{"formula": "electron-attachment-induced cleavage of vapor-phase AsO2F into neutral AsO2 and the atomic fluorine anion", "xc": "PBE0-D3(BJ)//ωB97X-D3(BJ)", "remark": "not checked against measurements", "thermochemical threshold at 0 K [eV]": 0.49}